Q: What does r2SCAN+rVV10 give for a shorted capacitor of tetragonal (P4mm) BaTiO3 (001) between Al(001) electrodes (16 cation planes thick, ending in TiO2 below and BaO above, fcc Al strained to fit the film, started as one domain, polarized toward the top interface, polarity named as it started) (remark: not checked against measurements; the film split into two opposed domains, so its polarization and field are only means; an electrode reconstructed)?
A: The mid-film strain along the film normal, referenced to bulk with identical in-plane lattice constants is -1.1 %.

Q: What does r2SCAN meta-GGA give for a Ga atom (with a share of the trapped electrons; neighbours O at 1.88, 1.91 and 1.95 Å; nearest metal In at 2.65 Å; 1.81 Å from the defect) at an O vacancy (charge 0; the missing O was bonded to 1 In and 2 Ga; nearest metals In at 1.3 Å, Ga at 1.8 Å, Ga at 2.4 Å, In at 3.3 Å and Zn at 3.5 Å) in amorphous InGaZnO_x (In/Ga/Zn molar ratio 2/3/1) (remark: a learned potential made the glass)?
A: The sphere-projected s population difference for the same atom (defective minus defect-free) is 0.09.

Q: What does r2SCAN meta-GGA give for an O atom (bonded to 2 In and 1 Ga; 2.82 Å from the defect) at an O vacancy (charge +2; the missing O was bonded to 4 In; nearest metals In at 2.1 Å, In at 2.2 Å, In at 2.4 Å, In at 2.7 Å and In at 3.2 Å) in amorphous In-Ga oxide (In:Ga = 2:1) (remark: not checked against measurements; a learned potential made the glass; without the cell's charged background, about 0.2 eV higher per unit of positive charge; with the core hole its sign may differ)?
A: The O 1s XPS binding energy shift (initial-state approximation) referenced to the mean of all O sites in the defect-free film is 0.03 eV and the initial-state O 1s core-level binding energy shift relative to the same atom in the defect-free structure is 0.23 eV.

Q: What does HSE06 hybrid DFT give for C on Si's site with added H near the interface of nitrided SiO2 on 4H-SiC(11-20) (distance 2.3 Å from interface 1 into 4H-SiC) (remark: one site in one model; not checked against measurements)?
A: The binding energy with respect to atomic H (positive = exothermic binding), q = -1 → -1 is 3.29 eV and the binding energy with respect to free atomic hydrogen for a Fermi level at the 4H-SiC conduction-band edge (positive means favourable) is 2.98 eV.

Q: What does RPBE ΔSCF on r2SCAN+rVV10 geometries give for a C atom (in C2H5; bonded to 2 H and C, and to Ti of the surface) of the adsorbed product of the step ZnEt2 → ZnEt* + Et* on bare, unpassivated (100) TiN (adsorbed at a surface density of 0.86 × 10¹⁴ per cm²) (remark: its lab check passed, but had no case like this; the product may have lower forms)?
A: The EB(C 1s) (EF = 0, calibrated to one experimental line) is 283.22 eV.

Q: What does PBEsol on HSE06 geometries give for Pt on a lattice site neighboring Te on a lattice site (PtSi–TeSi) in diamond cubic silicon (Fd3̄m) (charge +1, spin 1/2, about Cs symmetry, nucleus: Si with 4 Si at 2.35 to 2.37 Å, 3.88 Å from the atom with the most spin, mean of 2 alike) (remark: the isotropic part lacks core polarization)?
A: The isotropic hyperfine interaction with the ²⁹Si nucleus is -25.3 MHz and the ²⁹Si anisotropic hyperfine parameter b (with A∥ = a + 2b) is -4.09 MHz.

Task: estimate the r2SCAN meta-GGA result for an Au interstitial (Auᵢ) in cubic strontium titanate (Pm3̄m).
Answer: closest gold–oxygen distance, charge state +1 2.01 Å

Task: estimate the rev-vdW-DF2 result for the band of the Hf-N stretch of N bonded to two C and Hf (mixed with the rock of NH2 bonded to Hf and Si; the lower in wavenumber of 2 such; one mode per cell) at the reacting site after the step N-H* + Hf(NEtMe)4 → N-Hf(NEtMe)3* + HNEtMe on NH₂-functionalized (101) face of α-cristobalite SiO₂ (4.9 groups/nm²) (computational cell 1.6 nm² in area) (remark: not checked against measurements; one of several forms of this termination; the product may have lower forms; less sure, as it couples to atoms that were held).
Answer: per-cell infrared absorption intensity for light polarized normal to the surface 1.8 km/mol